DFT results

ZnHf₄N₃ (P6₃/mmc, No. 194) by r2SCAN meta-GGA -> shear modulus of elasticity 116 GPa, E 292 GPa
ZnMnO₃ (R3c, No. 161) by r2SCAN meta-GGA -> shear modulus of elasticity 111 GPa, E 286 GPa
Zr₃Zn₃N (Fd-3m, No. 227) by DFT (PBEsol) -> shear modulus of elasticity 83 GPa, E 209 GPa
La3Si2 (P4/mbm) by r2SCAN meta-GGA -> shear modulus of elasticity 31 GPa, E 80 GPa
Sc15HfW16N48 (P1) by r2SCAN meta-GGA -> shear modulus of elasticity 70 GPa, E 187 GPa
SrMn7O12 (Im-3) by r2SCAN meta-GGA -> shear modulus of elasticity 91 GPa, E 238 GPa
Sc₂GeTe₄ (C2/m, No. 12) by r²SCAN+rVV10 -> shear modulus of elasticity 29 GPa, E 69 GPa
Fe₇Co₄Ga (P4/mmm, No. 123) by r2SCAN meta-GGA -> shear modulus of elasticity 101 GPa, E 258 GPa
HfTi₂N₃ (Immm, No. 71) by r2SCAN meta-GGA -> shear modulus of elasticity 179 GPa, E 442 GPa
GaSnSbO₆ (P4₂nm, No. 102) by r2SCAN meta-GGA -> shear modulus of elasticity 107 GPa, E 275 GPa
ThCuIn (F-43m, No. 216) by DFT (PBEsol) -> shear modulus of elasticity 43 GPa, E 111 GPa
SrPdGa₃ (Cmcm, No. 63) by DFT-LDA -> shear modulus of elasticity 42 GPa, E 108 GPa
A15 V₃Pd by r2SCAN meta-GGA -> shear modulus of elasticity 91 GPa, E 234 GPa
Ba₃In₂O₅F₂ (I4/mmm, No. 139) by r2SCAN meta-GGA -> shear modulus of elasticity 39 GPa, E 103 GPa
TaMo₇ (Immm, No. 71) by r2SCAN meta-GGA -> shear modulus of elasticity 120 GPa, E 313 GPa
Mg₈CdZn₃Te₁₂ (P1, No. 1) by r²SCAN+rVV10 -> shear modulus of elasticity 15 GPa, E 41 GPa
CuNbO₃ (C2/m, No. 12) by r²SCAN+rVV10 -> shear modulus of elasticity 26 GPa, E 68 GPa
InSbSe (Pbam, No. 55) by r²SCAN+rVV10 -> shear modulus of elasticity 14 GPa, E 34 GPa
Ac₆OsO₁₂ (R-3, No. 148) by r2SCAN meta-GGA -> shear modulus of elasticity 45 GPa, E 120 GPa
CdAs2 (P-3m1) by r²SCAN+rVV10 -> shear modulus of elasticity 23 GPa, E 60 GPa
LiCdInSe₃ (P2₁, No. 4) by r²SCAN+rVV10 -> shear modulus of elasticity 14 GPa, E 38 GPa
Ca₈InCr₇F₄₀ (P-1, No. 2) by r²SCAN+U -> shear modulus of elasticity 34 GPa, E 87 GPa
Ti3CrCo2 (Cmmm) by r2SCAN meta-GGA -> shear modulus of elasticity 72 GPa, E 183 GPa
Cu2CdSiSeS3 (Cm) by r2SCAN meta-GGA -> shear modulus of elasticity 30 GPa, E 79 GPa